wurtzite GaN (P63mc), Fe on Ga's site next to interstitial Be, charge +2, Cs symmetry, local vibrational mode: the 3rd highest of 5, in a phonon gap | HSE06 at r²SCAN's lattice (remark: its lab check passed, but had no case like this) | harmonic wavenumber: 482 1/cm
elementary step Al(CH3)2Cl* → Al(CH3)2* + Cl* on the Al/Ni-terminated NiAl(110) surface precovered by 1.2 iPr-dad nm⁻², 1.64 nm² cell, iPr-dad: 1,4-diisopropyl-1,4-diazabutadiene | harmonic transition-state theory on RPBE//rev-vdW-DF2 (remark: the saddle has no imaginary mode on a rigid slab; may be too fast, as any rise to the separated fragments isn't counted; the reactant is unbound in this method, so this means little) | lg(k_fwd/s⁻¹) at 200 °C: 11.0 | lg(k_fwd/s⁻¹) at 300 °C: 11.4 | lg(k_fwd/s⁻¹) at 400 °C: 11.6
bare (110)-oriented tantalum surface, surface Ta atom (bonded to 10 Ta, and to 2 Cl of the adsorbate; level with the adsorbate-free surface's top heavy atom) beside reacted WCl5 (split into ClW (on Ta) and 4 × Cl (on Ta)), areal coverage of 0.81 per square nanometer | r²SCAN ΔSCF on r²SCAN+rVV10 geometries (remark: its lab check passed, but had no case like this; other products may be lower) | binding energy of the Ta 4f7/2 photoemission line (zero at the Fermi level, calibrated using one measured line): 22.21 eV | XPS chemical shift of Ta 4f7/2 from the substrate component: 0.64 eV | Ta 4f7/2 XPS shift due to initial-state effects, measured from the substrate's own peak: 0.75 eV | relaxation contribution to the Ta 4f7/2 chemical shift with respect to the substrate peak: -0.11 eV
4H-silicon carbide, Sc replacing Si complexed with a missing C atom, 4H polytype, charge 0, spin 1/2, on the hexagonal site of C and the quasi-cubic site of Si, about Cs symmetry, nucleus: Si with 3 C at 1.85 to 1.90 Å, 3.23 Å from the atom with the most spin, mean of 2 alike | DD-PBE0 on HSE06 geometries | spin density integrated over the atom's Voronoi cell: 0.078 electrons
α-cristobalite SiO2(101) surface with 4.9 single silanol groups per nm², band of the rock of CH3 bonded to N (the 3rd highest in wavenumber of 4 such; 5 modes per cell) at the reacting site after the step O-SiMe3* + SiH(NMe2)3 → O-SiH(NMe2)2* + SiMe3(NMe2) (earlier: SiMe3(NMe2) binds at O-H and loses NMe2 as HNMe2), cell covering 1.6 square nanometres | rev-vdW-DF2 (remark: not checked against measurements; the product may have lower forms) | per-cell infrared absorption intensity for light polarized normal to the surface: 120 km/mol
clean h-La2O3(0001) surface, Si atom (bonded to N and 3 C; one of 2 alike) of intact adsorbed SiMe3(NHSiMe3), areal coverage of 0.83 per square nanometer | r²SCAN on r²SCAN+rVV10 geometries | Bader effective charge of silicon in the ground state: 2.87 e | spread of the Si 2p3/2 initial-state shifts across like atoms (highest minus lowest): 0.17 eV
2H-aluminum nitride, Li replacing Al complexed with Si replacing Al, ground-state structure at each charge state q | HSE06 (remark: the spin is unsure; not checked against measurements) | ΔE_form at ε_vol = -1.5% (hydrostatic), q = +1, E_F at VBM: 14 meV | ΔE_form at ε_vol = +1.5% (hydrostatic), q = +1, E_F at VBM: -22 meV | formation energy at -2% (001) biaxial strain relative to the unstrained crystal, charge state +1, Fermi level at the valence band maximum: -115 meV | formation energy at +2% (001) biaxial strain relative to the unstrained crystal, charge state +1, Fermi level at the valence band maximum: 50 meV | change in defect formation energy at -1% strain under uniaxial stress along [100] for charge state +1, most favorable orientation, Fermi level at the VBM: -48 meV | change in defect formation energy at +1% strain under uniaxial stress along [100] for charge state +1, most favorable orientation, Fermi level at the VBM: 1 meV
Al3N4Y (Cm, #8), Pd replacing Al, ordered compound, not a random alloy, Wyckoff site 2a, 4 × N at d_avg = 1.95 Å | HSE06 | emission bandwidth at 300 K for electron capture by a center of charge 0: 0.56 eV
β-Si3N4(0001) with NH2 and NH coverages of 6.0 and 6.0 nm⁻², band of the rock of NH2 bonded to Si (the lower in wavenumber of 2 such; one mode per cell) at the reacting site after the step N-MoF5* + NH3 → N-MoF4(NH2)* + HF (earlier: MoF6 binds at N-H and loses F as HF; one surface proton had also moved), cell covering 1.5 square nanometres | r²SCAN+rVV10 (remark: not checked against measurements; the product may have lower forms) | per-cell infrared absorption intensity for light polarized normal to the surface: 0.4 km/mol
a-Ni60Al15C25, melt-quenched, ferromagnetic initial moments | r²SCAN on PBEsol geometries (remark: some light atoms bonded to each other; this functional tends to overestimate metals' moments; a learned potential made the glass) | electronic density of states at the Fermi energy: 0.40 states/(eV atom)
bare Ge(100), with buckled dimers (p(2×2)), Ru atom (bonded to 9 C, and to Ge of the surface) of intact adsorbed RuCp2, coverage 0.78 per nm² | HSE06 ΔSCF on r²SCAN+rVV10 geometries (remark: not checked against measurements; partly dissociated, with a bond stretched by over 18%; less sure for a transition metal in a compound) | core-level Ru 3d5/2 binding-energy shift (relative to Ru bonded to 10 C in gaseous RuCp2): -0.40 eV
Rh(cyclo[CCH2CH2CHCHCH2CH2CH])/Rh(211) with a preadsorbed O coverage of 15.0 atoms nm⁻², 1.07 nm² of surface per periodic cell | rev-vdW-DF2 (remark: the surface itself rearranges; the search may have missed a lower arrangement of the layer) | minimum Rh(ads)-Rh(surf) bond distance: 2.63 Å | minimum adsorbate–surface C–Rh distance: 2.07 Å | longest Rh–C bond in the adsorbed species: 2.13 Å | longest C–C bond in the adsorbed species: 1.55 Å